In2LiSbTe2 (space group No. 119) by DFT-PBEsol -> θD from the mean sound velocity 165.9 K
AgC2K (space group No. 123) by DFT-PBEsol -> computed minimum direct band gap 2.471 eV
Ga2In5Sb7 (space group No. 119) by r2SCAN0 -> computed bandgap 0.97 eV
LuIn3C6N12 (space group R3) by PET-MAD-S 1.6 (machine-learned potential) -> formation energy from the elements -0.31 eV per atom
Bi2Ge2O7 (space group No. 12) by DFT-PBEsol -> lowest optical-branch frequency at the BZ center (negative for an imaginary mode) 18.56 1/cm, ⟨ε∞⟩ 4.780, directionally averaged long-wavelength refractive index 2.186
Pt2Si (diplatinum silicide) (space group No. 225) by DFT-PBEsol -> DOS near EF (about ±0.2 eV) 0.563 states/eV per atom, average vF 5.042 10⁵ m/s
AgCuLaSc (space group No. 216) by DFT-PBEsol -> DOS near EF (about ±0.2 eV) 0.964 states/eV per atom, C11 92.58 GPa, C12 61.06 GPa, C44 -6.05 GPa, ħω_p (directional average) 4.224 eV, directionally averaged resistivity–mean free path product 12.06 10⁻¹⁶ Ω m²
CdCo6In2Sc3 (space group No. 12) by DFT-PBEsol -> computed bandgap 0.00 eV
Al2As3Ga (space group No. 20) by WC -> cell volume per atom 23.3 Å³/atom
Cu2CdSiTe4 (space group I-42m), on the lattice of Cu2ZnSiTe4 by DFT-HSE06 -> computed bandgap 1.37 eV
HgLi2MgN2 (space group No. 160) by PET-OMat-S (machine-learned potential) -> bulk modulus B0 84 GPa
zincblende magnesium selenide (space group No. 216), at 1.5 gigapascals by PET-OMAD-S (machine-learned potential) -> cell volume per atom 25.3 Å³/atom